Co3Si (Fm-3m), Al substituting for Si, 1 in 8
functional: PBEsol
N(E) within ~0.4 eV of EF: 1.260 states/eV per atom
spin polarization around the Fermi energy: -64.28 %
net magnetic moment of the simulation cell (spin only): 29.3 μB
largest on-site spin moment: 1.506 μB

Ti4C2PSe (P-6m2)
functional: r2SCAN+D3(BJ)-ATM
N(E) within ~0.4 eV of EF: 0.404 states/eV per atom

ThZn4 (I4/mmm), Mg substituting for Zn (4-fold site), 1 in 20
functional: HSE06
N(E) within ~0.4 eV of EF: 0.433 states/eV per atom

Cu₅Ge (Cmmm, No. 65)
functional: AM05
N(E) within ~0.4 eV of EF: 0.318 states/eV per atom

VPt₂Pd (P4/mmm, No. 123), neutral vanadium antisite on the palladium site, 32-atom cell
functional: r2SCAN
N(E) within ~0.4 eV of EF: 0.847 states/eV per atom
spin polarization around the Fermi energy: 63.87 %
net magnetic moment of the simulation cell (spin only): 14.4 μB
largest on-site spin moment: 1.817 μB

Y₈Ge₅S (I4̄, No. 82), neutral germanium vacancy (site 1 of 2), 28-atom cell
functional: PBEsol
N(E) within ~0.4 eV of EF: 0.777 states/eV per atom

Ba₂Zn₃In₂ (C2/m, No. 12)
functional: vdW-DF2
N(E) within ~0.4 eV of EF: 0.730 states/eV per atom

Zr₄AuGe (P4/mcc, No. 124), substitutional aluminum on the germanium site, 1 in 4
functional: r2SCAN
N(E) within ~0.4 eV of EF: 0.947 states/eV per atom

CaLaCo₄P₄ (P4/mmm, No. 123), neutral lanthanum antisite on the cobalt site, 40-atom cell
functional: HSE06
N(E) within ~0.4 eV of EF: 0.291 states/eV per atom
spin polarization around the Fermi energy: 6.21 %
net magnetic moment of the simulation cell (spin only): 15.69 μB
largest on-site spin moment: 1.483 μB

Hf₂CrB₆ (P3̄1m, No. 162)
functional: HSE06
N(E) within ~0.4 eV of EF: 0.142 states/eV per atom
spin polarization around the Fermi energy: 41.74 %
largest on-site spin moment: 2.779 μB

Co₃CuAu₄In₄ (P2/m, No. 10)
functional: vdW-DF-cx
N(E) within ~0.4 eV of EF: 0.785 states/eV per atom
spin polarization around the Fermi energy: -45.09 %
largest on-site spin moment: 1.028 μB

Mg₆GaAl (P4/mmm, No. 123), neutral aluminum vacancy, 64-atom cell
functional: PBEsol
N(E) within ~0.4 eV of EF: 0.390 states/eV per atom